According to r2SCAN, of the electrons alone, at long wavelengths, Li2TiN2 (P-3m1, trigonal) has an index of refraction of 2.970 and a linear birefringence of 0.865.
At the r2SCAN, of the electrons alone, at long wavelengths level, BaRe2O8 (barium perrhenate) (R-3, rhombohedral) shows an index of refraction of 1.511 and a linear birefringence of 0.004.
At the r2SCAN, of the electrons alone, at long wavelengths level, PbLuInS4 (Pnma) shows an index of refraction of 2.863 and a linear birefringence of 0.018.
At the r2SCAN, of the electrons alone, at long wavelengths level, La4O4Se3 (Amm2, orthorhombic) shows an index of refraction of 2.672 and a linear birefringence of 1.094.
According to r2SCAN, of the electrons alone, at long wavelengths, Bi2SeS2 (P-3m1, trigonal) has an index of refraction of 3.366 and a linear birefringence of 1.165.
At the r2SCAN, of the electrons alone, at long wavelengths level, BaSiTeO6 (P312, trigonal) shows an index of refraction of 1.780 and a linear birefringence of 0.094.
At the r2SCAN, of the electrons alone, at long wavelengths level, RbCaRhH6 (F-43m, cubic) shows an index of refraction of 1.879 and a linear birefringence of 0.000.
According to r2SCAN, of the electrons alone, at long wavelengths, Ge3TeS2 (Pnma, orthorhombic) has an index of refraction of 3.243 and a linear birefringence of 0.382.
According to r2SCAN, of the electrons alone, at long wavelengths, Sr3W2O9 (C2/c, monoclinic) has an index of refraction of 2.085 and a linear birefringence of 0.119.
At the r2SCAN, of the electrons alone, at long wavelengths level, NaAlV2O7 (P21/c, monoclinic) shows an index of refraction of 1.819 and a linear birefringence of 0.078.
According to r2SCAN, of the electrons alone, at long wavelengths, BaGa2O3S (Imm2, orthorhombic) has an index of refraction of 1.941 and a linear birefringence of 0.040.
At the r2SCAN, of the electrons alone, at long wavelengths level, Th2SiN4 (Fddd) shows an index of refraction of 2.634 and a linear birefringence of 0.020.